{"formula": "bare Ru(0001) versus hydroxylated rutile SnO2(110), with 4.7 terminal OH and 4.7 bridging OH per nm²", "case": "initial uptake of bis(cyclopentadienyl)ruthenium with no inhibitor, 10 Pa precursor partial pressure", "xc": "transition-state theory on rev-vdW-DF2//r²SCAN+rVV10 (no better than guessing on published processes)", "remark": "this method missed its lab check on sticking probabilities; first steps on ideal surfaces, not a film's selectivity; this approach missed its lab check on selectivity; uptake on Ru(0001) may be too high", "log10 of the uptake rate ratio of Ru(0001) to SnO2 at 150 °C": 21.3, "log10 of the uptake rate ratio of Ru(0001) to SnO2 at 250 °C": 17.1, "log10 of the uptake rate ratio of Ru(0001) to SnO2 at 350 °C": 14.3}